chlorine at the symmetric [11̄0] tilt boundary Σ3 (112) of fcc rhodium (substituting for Rh, 1.41 solute atoms per nm²) was studied in r²SCAN, where its minimum Cl-Rh distance equals 2.34 Å, its Bader charge of the Cl solute equals -0.39 e and its segregation-induced normal expansion of the grain boundary, relative to the undecorated boundary equals 0.05 Å.